When the reaction Hf(NMe2)4 → C8H23HfN4* + H* (by C-H scission; Hf(NMe2)4 = tetrakis(dimethylamido)hafnium) at a full inhibitor layer of isopropanol (bound by iPrOH → C3H7O* + ½ H2; 3.4 per nm²) on bare Cu(111) (1.48 nm² cell) is calculated with r2SCAN+rVV10, the Bader charge of the reacting Cu atom at the transition state is 0.09 e, the Bader charge of the reacting C atom at the transition state is 0.51 e and the Bader charge of the reacting H atom at the transition state is -0.24 e.